With HISS, we obtain for Ge-site Ga in Ru4GeSi3 [No. 123] (1 in 4) a N(E) within ~0.4 eV of EF of 0.113 states/eV per atom. With r2SCAN, we obtain for Cr substituting for Nb (12-fold site) in Nb5As4 [I4/m] (1 in 15) a N(E) within ~0.4 eV of EF of 0.417 states/eV per atom. Calculations on the cobalt hafnium silicide Co2HfSi2 [No. 139] with HSEsol yield a N(E) within ~0.4 eV of EF of 0.292 states/eV per atom. Calculations on the Ir-Ga compound IrGa2 [No. 189] with PBEsol yield a N(E) within ~0.4 eV of EF of 0.311 states/eV per atom. With HISS, we obtain for Fe-site Ni in Zr-Fe-Pd compound Zr5Fe2Pd [No. 140] (1 in 8) a N(E) within ~0.4 eV of EF of 0.513 states/eV per atom. Calculations on a neutral N vacancy defect (site 3 of 3) in Hf5TiC3N3 [No. 156] (36-atom cell) with r2SCAN+rVV10+SOC yield a N(E) within ~0.4 eV of EF of 0.250 states/eV per atom. With rVV10, we obtain for Co substituting for Te in hexagonal GaTe [P63/mmc] (1 in 16) a N(E) within ~0.4 eV of EF of 0.167 states/eV per atom, a spin polarization P close to the Fermi level of -27.07 %, a total magnetic moment per cell of 1.005 μ_B and a largest atomic spin magnetic moment of 1.250 μ_B. Calculations on In-site Pb (site 3 of 5) in Sr-Sc-In compound Sr3ScIn12 [No. 123] (1 in 24) with r2SCAN yield a N(E) within ~0.4 eV of EF of 0.470 states/eV per atom. Calculations on Bi-site Si in Sc4BBi2 [No. 139] (1 in 10) with N12 yield a N(E) within ~0.4 eV of EF of 0.603 states/eV per atom. With SOGGA, we obtain for a neutral In interstitial in Hf-Zr-In compound HfZr6In [No. 187] (24-atom cell) a N(E) within ~0.4 eV of EF of 1.084 states/eV per atom. Calculations on Pd-site Al in PdNb2S4Se2 [No. 12] (1 in 5) with rVV10 yield a N(E) within ~0.4 eV of EF of 0.188 states/eV per atom. Calculations on the lead palladium oxide PbPdO2 [No. 74] with TM yield a N(E) within ~0.4 eV of EF of 0.094 states/eV per atom. Calculations on the Y-Au-Ag compound Y4AuAg3 [No. 123] with PBEsol yield a N(E) within ~0.4 eV of EF of 0.770 states/eV per atom. Calculations on the ruthenium boride Ru2B3 [No. 194] with MS-B86bl yield a N(E) within ~0.4 eV of EF of 0.200 states/eV per atom. With PBEsol, we obtain for Mn-site As in Heusler MnCo2Ge (25% As) a N(E) within ~0.4 eV of EF of 0.500 states/eV per atom, a spin polarization P close to the Fermi level of 13.12 %, a total magnetic moment per cell of 18 μ_B and a largest atomic spin magnetic moment of 3.163 μ_B. With r2SCAN, we obtain for F substituting for N (site 4 of 4) in TaNb6C3N4 [Cm] (1 in 12) a N(E) within ~0.4 eV of EF of 0.412 states/eV per atom. With WC, we obtain for Te-site S in silver gold telluride AgAuTe [No. 12] (25% S) a N(E) within ~0.4 eV of EF of 0.189 states/eV per atom. Calculations on a neutral Ru vacancy in Y2RuPt3Ga4 [P-4m2] (40-atom cell) with r2SCAN+SOC yield a N(E) within ~0.4 eV of EF of 0.464 states/eV per atom. With PBEsol, we obtain for Cr3Ge [Pm-3n] a N(E) within ~0.4 eV of EF of 0.742 states/eV per atom. With HSE06, we obtain for La-site Zr in La-Ir-Al compound LaIrAl6 [No. 123] (1 in 4) a N(E) within ~0.4 eV of EF of 0.265 states/eV per atom. Calculations on Ir-site Mn in Ti-Ir-Co-Al compound TiIrCoAl [No. 216] (1 in 8) with AM05 yield a N(E) within ~0.4 eV of EF of 0.541 states/eV per atom, a spin polarization P close to the Fermi level of 32.33 %, a total magnetic moment per cell of 6.073 μ_B and a largest atomic spin magnetic moment of 0.804 μ_B. With r2SCAN+SOC, we obtain for Sc8TeSe3 [Amm2] a N(E) within ~0.4 eV of EF of 0.764 states/eV per atom. With PBEsol, we obtain for the Sr-Mg-Zn compound Sr5Mg4Zn [No. 123] a N(E) within ~0.4 eV of EF of 0.846 states/eV per atom. With PBEsol, we obtain for Te-site Cl in CuSbTe [No. 198] (1 in 8) a N(E) within ~0.4 eV of EF of 0.497 states/eV per atom. Calculations on the Sr-Y-Co compound SrY3Co [No. 166] with PBEsol yield a N(E) within ~0.4 eV of EF of 1.250 states/eV per atom. With r2SCAN, we obtain for the neutral H interstitial in hafnium titanium nitride Hf6TiN7 [No. 148] (28-atom cell) a N(E) within ~0.4 eV of EF of 0.312 states/eV per atom. Calculations on Sc-site La in Sc-Ru-Ni-Zn compound ScRuNiZn [No. 216] (1 in 8) with HSE12s yield a N(E) within ~0.4 eV of EF of 0.395 states/eV per atom. Calculations on Pt-site Ir (next to 1 Al, 2 Ge, 4 Pt and 4 Sc) in scandium platinum aluminum germanide Sc2Pt4AlGe [No. 38] (1 in 12) with rev-vdW-DF2 yield a N(E) within ~0.4 eV of EF of 0.360 states/eV per atom. Calculations on Se substituting for P (5-fold site) in Ca2Ni4ZnP3 [C222] (1 in 9) with LDA yield a N(E) within ~0.4 eV of EF of 0.518 states/eV per atom. Calculations on Sc-site Lu in Sc-Ru-Ga compound ScRuGa5 [No. 123] (1 in 4) with PBEsol yield a N(E) within ~0.4 eV of EF of 0.362 states/eV per atom. Calculations on a neutral Zr vacancy (14-fold site) in ScZr2Fe [P4mm] (32-atom cell) with r2SCAN+rVV10 yield a N(E) within ~0.4 eV of EF of 0.875 states/eV per atom. With r2SCAN+D3(BJ), we obtain for the Mg-La-Al compound MgLa3Al2 [No. 164] a N(E) within ~0.4 eV of EF of 0.676 states/eV per atom.